Computed values

Calculations on the reaction Si2H5* → SiH2* + SiH3* (decomposition of an adsorbed fragment; the group's SiH3 moves to a surface Ge atom that is three or more bonds from its site, and its Si atom bonds to a surface Ge atom that is two bonds from its site) at the two atoms of one dimer (Ge-Si2H5 and Ge-H) on (001)-(2×1) surface of Si with a Ge surface layer one atom thick, clean away from the reaction site (surface supercell of 2.36 nm²) with HSE06-D3(BJ)//r2SCAN+rVV10 (remark: not checked against measurements; a state with two lone dangling bonds may have a lower, spin-polarized form) yield an energy of reaction of 0.22 eV.